First-principles data

slab model of the monoclinic ZrO2 (-111) surface (P21/c, free-standing, 2 cation layers), 2 F in place of one O, substitution density 4 per 44 Å² on each surface / r²SCAN+rVV10 (remark: the same calculation in HSE06 missed its lab check; it may have no barrier to the lower form; only metastable; the k-mesh can miss a band edge) / bulk-referenced ionization potential on the side with the higher vacuum level: 9.78 eV / bulk-referenced ionization potential on the side with the lower vacuum level: 9.71 eV
a free-standing (111) film of 5 cation layers cut from polar orthorhombic (Pca21) HfO2, polar axis c, with 1 × (O replaced by N on the positive face and O replaced by F on the negative face) per 45 Å² cell / one-shot HSE06 on r²SCAN+rVV10 orbitals and geometries (remark: this method missed its lab check; the k-mesh can miss a band edge) / ionization energy from the bulk VBM at the positive polar surface: 7.64 eV / ionization energy (IE) from the bulk VBM at the face with negative polarization charge: 8.02 eV
substrate-free Hf0.5Zr0.5O2 film with a thickness of 5 cation layers, cut parallel to the (111) plane of the polar Pca21 crystal, polar axis: c, ordering: alternate Hf and Zr planes, adsorbate loading per face: 2 H2O per 45 Å² / r²SCAN+rVV10 (remark: the same calculation in HSE06 missed its lab check; sensitive to the arrangement of H; the k-mesh can miss a band edge) / ionization energy from the bulk VBM at the positive polar surface: 6.49 eV / ionization energy (IE) from the bulk VBM at the face with negative polarization charge: 7.92 eV
unsupported (101) slab of rutile GeO2 (space group P42/mnm) containing 3 cation layers, clean surface / r²SCAN+rVV10 (remark: not checked against measurements; it may have no barrier to the lower form; only metastable; the k-mesh can miss a band edge) / ionization energy averaged over both surfaces: 7.68 eV / electron affinity χ (two-surface average): 5.30 eV / computed bandgap (counting any surface states): 2.38 eV